r²SCAN predicts that monoclinic Ti-Pd-Sn compound Ti8PdSn2 (C2/m) has a mean atomic volume of 17.7 Å^3/atom. r²SCAN gives BaHgO2 (R-3m) a m_e* of 0.66 mₑ. r²SCAN predicts that tetragonal Ta-Nb-Pd compound Ta4Nb5Pd (P4/mmm) has an average Bader volume per Ta atom of 18.5 Å³, an average Bader volume per Nb atom of 16.7 Å³ and an average Bader volume per Pd atom of 19.8 Å³. r2SCAN+rVV10 predicts that monoclinic C8H8CoN4O2S2 (P21/c) has a per-atom electron population of the occupied N(2p) states of 3.0, a barycentre of the filled part of the N 2p band referenced to the valence band edge E_v of -5.68 eV, a per-atom electron population of the occupied H(1s) states of 0.6, a barycentre of the filled part of the H 1s band referenced to the valence band edge E_v of -6.27 eV, a per-atom electron population of the occupied S(3p) states of 4.3 and a barycentre of the filled part of the S 3p band referenced to the valence band edge E_v of -2.80 eV. r²SCAN predicts that orthorhombic Ba-Sr-Ca compound BaSr2Ca5 (Pbam) has a Ca–Ca nearest-neighbor distance of 3.96 Å, a Sr–Ca nearest-neighbor distance of 3.98 Å and a Ba–Ca nearest-neighbor distance of 4.02 Å. r²SCAN gives monoclinic calcium niobium oxide (CaNb3O8) (Cm) a 3d-projected local density of states at the Fermi level per eV per calcium atom of 0.003, a 4d-projected local density of states at the Fermi level per eV per niobium atom of 0.30 and a 2p-projected local density of states at the Fermi level per eV per oxygen atom of 0.013. r2SCAN shifted to the HSE06 gap predicts that monoclinic sodium neodymium yttrium sulfide (Na3Nd2YS6) (C2/m) has an index of refraction at 589 nm for light polarized perpendicular to the ab-plane of 2.24, an index of refraction along a at a wavelength of 589 nm of 2.39 and a b-axis refractive index at 589 nm of 2.39. r2SCAN+U predicts that cubic BaSrNiWO6 (F-43m) has a maximum sphere-projected spin moment of 1.72 Bohr magnetons. r2SCAN+U+rVV10 shifted to the HSE06 gap gives trigonal manganese protactinium chloride (MnPaCl6) (P-31m) a refractive index at 589 nm (E ⊥ c) of 1.76 and a RI at 589 nm (along c) of 1.96. r²SCAN gives HoPt (Pnma) a 5d-projected local density of states at the Fermi level per eV per holmium atom of 0.65 and a 5d-projected local density of states at the Fermi level per eV per platinum atom of 0.11. r²SCAN predicts that tetragonal calcium iridium copper nitride (Ca2IrCuN) (P4/mmm) has a mean atomic volume of 18.6 Å^3/atom. r2SCAN+rVV10 gives tetragonal strontium calcium sulfide (Sr4CaS5) (I4/mmm) a hydrostatic pressure coefficient of the energy gap of -38.3 meV/GPa, a theoretical hydrostatic deformation potential of the gap (dE_g/dlnV) of 2.13 eV, a theoretical direct-gap volume deformation potential a_V of 2.07 eV and an incompressibility K of 55.7 GPa.